Calculated properties

formula; space group; system; method; magnetic moment [μB per atom]
Ni5Cr; P-62m; -; GGA-PBEsol; 0.13
B20 chromium monogermanide; P2_13; -; GGA-PBEsol; 0.37
VSi2O6; C2/c; -; r2SCAN meta-GGA; 0.11
MnCo4Al5; P4/mmm; (110) surface, 8.0 Å film; optPBE-vdW; 0.24